Simulation summary

According to vdW-DF, La2YGa3N6 (C2) (remark: doubtful: it includes the strain energy of another functional's geometry) has a mixing enthalpy with respect to P3121 LaGaN₂ and P3121 YGaN₂ of 4.444 meV/atom.
According to LAK, LaY₂Ga₃N₆ (C2) (remark: doubtful: it includes the strain energy of another functional's geometry) has a mixing enthalpy with respect to P3121 LaGaN₂ and P3121 YGaN₂ of -3.345 meV/atom.